First-principles data

compound	symmetry	system	functional	remark	result
zinc-blende GaSb	-	Auᵢ migration, q=+1	r2SCAN meta-GGA	-	migration barrier in all three dimensions 0.39 eV
orthorhombic YF₃	Pnma	Siᵢ migration, q=+4	HSE06 hybrid DFT	1 of the search's elastic bands or relaxations gave no result, which could hide a lower path	migration energy barrier along the [0 1 0] direction 2.35 eV
Al₂(CN₂)₃	R3̄c	V_Al migration, ion charge: 3, path: the easiest	r²SCAN on a learned potential's paths	-	migration barrier Em 1.69 eV
benitoite-type BaSnSi₃O₉	-	Baᵢ migration, ion charge: 2, path: the easiest	HSE06 on a learned potential's paths	-	migration barrier Em 2.81 eV
β-Si₃N₄	-	Feᵢ migration, q=+1, unpaired electrons: 3	RPA+ on r²SCAN's orbitals	this method missed its lab check	diffusion barrier along [0 0 1] 0.53 eV
zinc-blende BN	F4̄3m	Oᵢ migration, q=0	HSE06 hybrid DFT	-	energy barrier for three-dimensional migration 2.49 eV
polar orthorhombic HfO₂	Pca2₁	Caᵢ migration, q=+2	r2SCAN meta-GGA	r2SCAN's barrier changed by +0.47 eV from the smaller supercell to the larger, so it may not be converged in the cell's size	migration energy barrier along the [0 0 1] direction 2.17 eV; Em in the (0 1 0) plane (upper bound) 2.30 eV; upper bound on the 3D migration barrier 2.58 eV
zinc-blende GaAs	F4̄3m	Nᵢ migration, q=0, unpaired electrons: 1	HSE06 hybrid DFT	-	energy barrier for three-dimensional migration 1.27 eV
ZrSiO4	I41/amd	Ca migration by the interstitial mechanism, zircon-type, charge +2	r2SCAN meta-GGA	-	migration energy barrier along the [0 0 1] direction 0.07 eV; upper bound on the 3D migration barrier 1.78 eV
wurtzite BeO	-	Tiᵢ migration, q=+4	HSE06 hybrid DFT	In r2SCAN another form that isn't compact lies up to 0.1 eV below the one that the barrier counts from; this method missed its lab check	barrier height for (0 0 1) in-plane migration 2.05 eV
Cu₂SiS₃	Cmc2₁	V_Cu migration, ion charge: 1, path: the easiest	HSE06 on a learned potential's paths	-	migration barrier Em 0.64 eV
zinc-blende BAs	-	Siᵢ migration, q=+2	RPA+ on r²SCAN's orbitals	In r2SCAN a form with the displaced host atom further from the guest, or the host further rearranged, lies up to 0.8 eV below the lowest compact form; this method missed its lab check	migration barrier in all three dimensions 1.49 eV
4H-SiC	-	Hᵢ migration, q=-1	CCSD(T) embedded in RPA+	this method missed its lab check	barrier height for (0 0 1) in-plane migration 2.52 eV
α-quartz GeO₂	-	interstitial vanadium diffusion, q=+2, unpaired electrons: 3	RPA+ on HSE06's orbitals	this method missed its lab check	diffusion barrier along [0 0 1] 0.27 eV
HfSiO4	-	Ti migration by the interstitial mechanism, zircon-type, charge +4	r2SCAN meta-GGA	r2SCAN's barrier changed by +0.55 eV from the smaller supercell to the larger, so it may not be converged in the cell's size; this method missed its lab check	diffusion barrier along [0 0 1] 1.17 eV
rutile TiO₂	-	V_Ti migration, q=-4	RPA+ on HSE06's orbitals	not checked against measurements	migration barrier for the shortest hop (2.95 Å) 1.82 eV
zinc-blende GaP	-	Wᵢ migration, q=0	RPA+ on HSE06's orbitals	If the spin changes on the way, to 2 unpaired electrons, the barrier in r2SCAN in the smaller cell could be as low as 2.00 eV; If the spin changes on the way, to 4 unpaired electrons, the barrier in r2SCAN could be as low as 1.76 eV; If the spin changes on the way, to 4 unpaired electrons, the barrier in HSE06 could be as low as 1.84 eV	migration barrier in all three dimensions 2.38 eV
θ-Al₂O₃	C2/m	diffusion of the C_O-V_O complex, q=-2	r2SCAN meta-GGA	At the highest saddle the closed shell isn't the lowest electronic state	migration energy barrier along the [0 1 0] direction 4.02 eV; maximum saddle-point energy of jumps in which the solute moves 2.99 eV; Em in the (1 0 0) plane (upper bound) 4.44 eV; upper bound on the 3D migration barrier 5.02 eV
rock-salt BaO	-	V_O migration, q=+2	RPA+ on r²SCAN's orbitals	not checked against measurements	migration barrier for the shortest hop (3.92 Å) 1.11 eV
InP	-	S migration by the interstitial mechanism, zinc-blende, charge 0	RPA+ on HSE06's orbitals	-	migration barrier in all three dimensions 0.98 eV
hexagonal La₂O₃	-	Bᵢ migration, q=+3	RPA+ on HSE06's orbitals	The lowest form's or the saddle's largest moves, in the smaller cell and then in HSE06, add up to over 0.8 Å, so HSE06's value is less sure; this method missed its lab check	barrier height for (0 0 1) in-plane migration 1.23 eV
Co₂₁Ga₂B₆	Fm3̄m	V_Co migration, path: the easiest	r²SCAN on a learned potential's paths	-	migration barrier Em 1.59 eV
SrCuSbOSe₂	P2₁/m	V_Cu migration, ion charge: 1, path: the easiest	r²SCAN on a learned potential's paths	-	migration barrier Em 0.39 eV
B20 CoSi	P2₁3	Coᵢ migration, path: the easiest	r²SCAN on a learned potential's paths	-	migration barrier Em 1.29 eV
diamond-cubic Si	-	Arᵢ migration, q=0	RPA+ on r²SCAN's orbitals	-	migration barrier in all three dimensions 1.28 eV
rock-salt MgO	-	Cᵢ migration, q=+4	RPA+ on r²SCAN's orbitals	this method missed its lab check	migration barrier in all three dimensions 2.65 eV
diamond-cubic Ge	Fd3̄m	Znᵢ migration, q=0	r2SCAN meta-GGA	At the lowest form or the saddle a carrier is only weakly bound, and spreads over much of the supercell	energy barrier for three-dimensional migration 0.68 eV
zinc-blende ZnS	-	Caᵢ migration, q=+2	RPA+ on r²SCAN's orbitals	this method missed its lab check	migration barrier in all three dimensions 0.83 eV
wurtzite GaN	P6₃mc	diffusion of the Ti_Ga-V_Ga complex, q=-2	HSE06 hybrid DFT	-	migration energy for two-dimensional diffusion in the (0 0 1) plane 2.36 eV; maximum saddle-point energy of jumps in which the solute moves 1.41 eV
orthorhombic Si₂N₂O	Cmc2₁	Laᵢ migration, q=+3	r2SCAN meta-GGA	-	migration energy barrier along the [0 0 1] direction 1.66 eV
hcp Ru	P6₃/mmc	diffusion of the Ti_Ru-V_Ru complex	r2SCAN meta-GGA	-	energy barrier for three-dimensional migration 2.27 eV; maximum saddle-point energy of jumps in which the solute moves 0.68 eV; activation energy of diffusion 5.05 eV; monovacancy formation energy 2.89 eV; impurity-vacancy binding energy (positive for attraction) 0.11 eV
wurtzite ZnO	P6₃mc	diffusion of the S_O-V_O complex, q=+2	HSE06 hybrid DFT	-	migration energy for two-dimensional diffusion in the (0 0 1) plane 1.62 eV; maximum saddle-point energy of jumps in which the solute moves 0.83 eV